{"formula": "hexagonal PbTe", "sg": "P6_3/mmc", "xc": "DFT-HSE06", "lowest q = 0 optical phonon frequency ν_opt (minus sign if imaginary) [cm⁻¹]": -28.96}
{"formula": "tetragonal Ba2GeTe2F2", "sg": "P-4m2", "xc": "DFT-HSE06", "remark": "without LO-TO splitting", "maximum zone-center phonon frequency (no LO-TO splitting) [cm⁻¹]": 246}
{"formula": "monoclinic LaAuSe2", "sg": "C2/m", "xc": "DFT-PBEsol", "lowest q = 0 optical phonon frequency ν_opt (minus sign if imaginary) [cm⁻¹]": 28.09}
{"formula": "orthorhombic ordered Cs0.25Rb0.25Li0.5I", "sg": "Imm2", "case": "-2% biaxial strain in the (100) plane", "xc": "rSCAN", "cell volume per atom [Å³/atom]": 40.8}